Calculated properties

CrMn3O24P6Te2 in P1 / r²SCAN+U / rigidity modulus 28.4 GPa / Young's modulus E 69.4 GPa / ν 0.22 / density 3.73 g/cm3 / bulk modulus under hydrostatic loading 41.2 GPa / universal anisotropy index A^U 1.2
F4FeK in Cmcm / r²SCAN+U / electron mass parallel to the c-axis 42 mₑ / electron effective mass along a 46 mₑ
MgGa2Te3Se in P1 / r²SCAN+rVV10 / elastic stiffness C45 -0.5 GPa / elastic stiffness C46 -0.1 GPa / elastic stiffness C56 0.9 GPa
BeCrNd3S7 in P63 / DFT-r2SCAN / highest spin magnetic moment μ_spin in any atom-centred sphere with 4f moments left out 2.66 Bohr magnetons / mean spin splitting ⟨ΔE_s⟩ of the filled bands (topmost 1 eV) 0.014 eV / splitting between spin-up and spin-down bands averaged over the bottom 1 eV of empty states 0.016 eV / stabilization energy of the best altermagnetic state over the best competing magnetic state 0.1 meV per magnetic atom
Cl6EuKRb2 in R-3m / r²SCAN+rVV10 shifted to the HSE06 gap / long-wavelength refractive index 1.55 / electronic part of the relative permittivity (ε_el) 2.40 / real refractive index (589 nm) 1.58 / birefringence in the long-wavelength limit 0.009 / birefringence at 589 nm 0.014 / optical absorption edge at 1 μm⁻¹ (direct transitions only) 2.77 eV
Sc5Ir4Ag in P4/mmm / DFT-r2SCAN / volume-normalised absorption cross-section of a small spherical particle in water over 400–700 nm 23 μm²/μm³ / volume-normalised absorption cross-section of a small spherical particle in water over 700–1350 nm 4.0 μm²/μm³
C8H7NO6 in P21/m / r²SCAN+rVV10 / elastic stiffness C44 2.2 GPa / elastic stiffness C55 31.8 GPa / elastic stiffness C66 2.2 GPa / elastic stiffness C15 -11.7 GPa / elastic stiffness C25 1.4 GPa / elastic stiffness C35 4.0 GPa
AgSiSr2 in P21/m / DFT-r2SCAN / volume-normalised absorption cross-section of a small spherical particle in water over 400–700 nm 24 μm²/μm³ / volume-normalised absorption cross-section of a small spherical particle in water over 700–1350 nm 5.3 μm²/μm³